- Ti2PdAl3 (space group R-3m): PBEsol heat of formation -0.55 eV atom⁻¹
- BaCaBiF (space group P4/nmm): HSE06 volume per atom 30.8 Å³/atom
- ordered Sn0.2Ge0.4Si0.4 (space group R3m): PBEsol compression modulus 68 GPa
- La2MnO2 (space group I4/mmm): PET-OMat-S (machine-learned potential) (remark: not the ground state; doubtful: it relaxed to a cell whose proportions differ from the given one's by over 8%) compression modulus 33 GPa
- Rb2PtF4Cl2 (space group I4/mmm): r2SCAN (remark: doubtful) hole effective mass mh* harmonically averaged over directions 2.273 mₑ
- Ta2CuCS2 (space group P3m1): r2SCAN resistivity ρ at 300 K 51.9 μΩ cm
- Cu3BiS4 (space group I-42m): HISS calculated electronic band gap 0.00 eV
- WCu4Al3 (space group I4/mmm): HSE06 (remark: without LO-TO splitting) top zone-centre optical mode 360 1/cm